Calculated properties

Within ωB97M-V//ωB97X-D3(BJ), the vapor-phase conversion of GeH4 and TiCl4 into GeH3Cl and TiHCl3 by exchange of ligands (remark: not checked against measurements) is found to have a ΔHr(T = 298 K) of 94.7 kJ/mol, a Gibbs free energy of the products relative to the reactants at 100 °C and 1 bar of 83.0 kJ/mol, a Gibbs free energy of the products relative to the reactants at 200 °C and 1 bar of 79.7 kJ/mol, a Gibbs free energy of the products relative to the reactants at 300 °C and 1 bar of 76.4 kJ/mol and a Gibbs free energy of the products relative to the reactants at 400 °C and 1 bar of 73.1 kJ/mol.

The (As_Si–S_Si) defect complex in diamond cubic Si [Fd-3m] (charge 0, spin 1/2, about Cs symmetry, nucleus: S with 3 Si at 2.28 to 2.31 Å, part of the defect, 2.3 Å from the atom with the most spin) was studied in PBEsol on HSE06 geometries (remark: the cell is far too small for this state; the isotropic part lacks core polarization), where its A_iso(³³S) equals 118 MHz and its uniaxial hyperfine constant (A∥ − a)/2 of sulfur-33 equals 0.89 MHz.

K_Sc in cubic Al3Sc [Pm-3m] (Δμi ≤ 0 and vacancy E_f ≥ 0 as the only bounds on the rich limits, no limits from other compounds) was studied in optB86b-vdW on r2SCAN geometries (remark: not checked against measurements), where its heat of solution of bulk potassium at the Al-rich limit equals 1.79 eV and its heat of solution of bulk potassium at the Sc-rich limit equals 3.71 eV.

The (Mg_Zr–N_O) defect complex in baddeleyite (ZrO2) (charge +2, spin 1/2, on the O site with 3 Zr at a mean 2.09 Å, about C1 symmetry, nucleus: Zr with 7 O at 2.09 to 2.28 Å, 3.31 Å from the atom with the most spin) was studied in PBEsol on HSE06 geometries (remark: the isotropic part lacks core polarization), where its b(⁹¹Zr) (axial hf coupling, A∥ = a + 2b) equals -3.22 MHz.

the gas-phase dissociative ionization e⁻ + CrO2Et2 → Cr(O)Et2⁺ (rearranged) + O + 2 e⁻ was studied in PBE0-D3(BJ)//ωB97X-D3(BJ) (remark: not checked against measurements; the double hybrid and the other functionals disagree), where its minimum energy thermochemically required for the reaction at 0 K equals 12.12 eV.

The band of the Si-O stretch of OH bonded to Si (mixed with the motion of the slab's own bonds; the lower in wavenumber of 2 such; one mode per cell) at the reacting site after the step O-SiMe3* + HfCl4 → O-HfCl3* + SiMe3Cl (earlier: SiMe3(NMe2) binds at O-H and loses NMe2 as HNMe2) on α-cristobalite SiO2(101) with 4.9 single silanols per nm² (1.6 nm² cell) was studied in rev-vdW-DF2 (remark: not checked against measurements; the product may have lower forms), where its infrared intensity I⊥ (per cell, field perpendicular to the surface plane) equals 41 km/mol.

Within HSE06 on r2SCAN geometries, interstitial F at the As core of the 90° Shockley partial in GaAs [F-43m] (Burgers vector 1/6⟨112⟩, line along ⟨110⟩, glide plane (111), core structure: glide set, with the double-period reconstruction, one defect per 16.0 Å of line) (remark: not checked against measurements) is found to have a most stable charge state at the dislocation core with the Fermi level at mid-gap of -1 e, a thermodynamically stable defect charge state in bulk, midgap Fermi level of -1 e and a Fermi level above the bulk VBM at which the defect in the bulk changes between charge states +1 and -1 of 0.23 eV.

Within PBEsol at r2SCAN's lattice, As on B's site next to interstitial H in cubic BAs [F-43m] (charge -1, C3v symmetry, local vibrational mode: the highest of 2, mainly a stretch of As-H) is found to have an ω_harm (64-site cell, 1 k-point) of 1658 cm^-1.

A C atom (bonded to H and 2 C; one of 4 alike) of intact adsorbed MgCp2 on clean GaN(10-10) surface (areal coverage of 1.01 per square nanometer) was studied in HSE06 ΔSCF on r2SCAN+rVV10 geometries (remark: not checked against measurements; partly dissociated, with a bond stretched by over 18%), where its C 1s XPS chemical shift vs. C bonded to H, 2 C and Mg in gaseous Cp2Mg equals -0.56 eV.

The reaction Si-C + CH3OH → Si-OCH3 + H-C of one molecule with one Si-C bond in hydrogen-free a-SiOC containing 9 at.% carbon (Si42C10O64 cell) (for cleavage of one typical Si–C bond of length 1.93 Å, Si center bound to 2 O and 2 C, departing C bound to 4 Si, angles at C of 109°, 113° and 117° to the bond) was studied in rev-vdW-DF2 on r2SCAN+rVV10 geometries (remark: not checked against measurements; the glass is a bond-switching model; other bonds change too), where its energy of the pre-reaction complex relative to the gas-phase molecule and the bare glass equals -0.70 eV.

cation-deficient rocksalt Zn0.67Mg0.33O with 2.08% Si and 2.08% compensating vacancies on the cation sublattice (fully relaxed Zn30Mg16SiO48 supercell, one special quasi-random structure) was studied in r2SCAN+rVV10 (remark: not checked against measurements), where its a lattice parameter equals 4.226 Å.

The etch step (*Ge)3GeBr + HF(g) → (*Ge)3GeF + HBr(g) (HF replacing Br) on Ge(111) whose top-layer Ge atoms each carry one Br (in-plane supercell area: 1.25 nm2) was studied in transition-state theory on rev-vdW-DF2//r2SCAN+rVV10 (remark: r2SCAN+rVV10 missed its lab check on barriers; a higher saddle may lie on the way), where its log10(rate/s⁻¹) per free site, from the gas at 1 Torr and 25 °C equals -15.7, its log10(rate/s⁻¹) per free site, from the gas at 1 Torr and 250 °C equals -7.8, its log10(rate/s⁻¹) per free site, from the gas at 1 Torr and 600 °C equals -3.5 and its log10 of the rate constant (s⁻¹) from the adsorbed state at 25 °C equals -9.6.

the abstraction reaction Al(CH3)3 + Br → Al(CH2)(CH3)2 + HBr in the gas phase was studied in ωB97X-D3(BJ), where its r(C–H) of the reacting bond in the first reactant equals 1.10 Å, its C–H Mayer bond order in the first reactant (reacting bond) equals 0.94, its net charge on the Al atom in reactant 1 by Hirshfeld partitioning equals 0.59 e and its Hirshfeld atomic charge of the carbon at the reaction centre in the first reactant equals -0.32 e.

Within HSE06 on r2SCAN geometries, In2O3 in the amorphous phase (no defects) (remark: such values missed their lab check, which had only other elements; a learned potential made the glass) is found to have a mean absolute C_Q(¹¹⁵In), avg. of 7 quenched samples of 207 MHz, a smallest site-averaged ¹¹⁵In C_Q magnitude among 7 quenched models of 200 MHz, a highest per-sample mean magnitude of the ¹¹⁵In nuclear quadrupole coupling constant C_Q across 7 quenched samples of 214 MHz and a 1σ quench-to-quench scatter of the mean absolute C_Q of ¹¹⁵In (7 quenched samples) of 5 MHz.

The (Ga_Mg–Li_Mg) defect complex in B1 MgO (charge +1, spin 1/2, about Cs symmetry, nucleus: O with 5 Mg at 2.06 to 2.10 Å and 1 Li at 2.10 Å, 2.98 Å from the atom with the most spin, mean of 2 alike) was studied in DD-PBE0 on HSE06 geometries (remark: HSE06, which gave the structure, may spread the hole too far), where its isotropic ¹⁷O HFCC equals -4.85 MHz, its anisotropic ¹⁷O hyperfine coupling constant b (A∥ = a + 2b) equals -6.92 MHz, its quadrupolar coupling constant χ of oxygen-17 equals -0.83 MHz and its integrated spin magnetization in the atom's Voronoi volume equals 0.039 electrons.

polar orthorhombic (Pca21) ZrO2 with Ba on 6.25% of the cation sites and compensating vacancies on 3.12% of the O sites ((001) film at +2% biaxial strain, one quasi-random Zr30Ba2O62 cell, uniform polarization reversal with oxygen crossing the cation planes, through Pbcm) was studied in HSE06 on r2SCAN+rVV10 geometries, where its calculated VBM–CBM gap (at the transition state) equals 4.77 eV.